Simulation summary

adsorbed CF on clean CoSi2(111) with a Si–Co–Si triple layer as the outermost layer, molecular adsorption, coverage 0.91 nm⁻² | rev-vdW-DF2 (remark: at best metastable, as a reacted form is lower in r2SCAN+rVV10; a bond of the surface opens) | shortest bond from adsorbate C to surface Si 1.99 Å
cyclo[C(CH2CH3)(SiI3)CHCHCHCH] adsorbed on Ni/Si-terminated NiSi(111) | rev-vdW-DF2 | shortest bond from adsorbate C to surface Si 1.90 Å | shortest bond from adsorbate C to surface Ni 2.15 Å | longest C-C bond length within the adsorbate 1.55 Å | C-Si bond length within the adsorbate 2.00 Å | longest Si-I bond length within the adsorbate 2.50 Å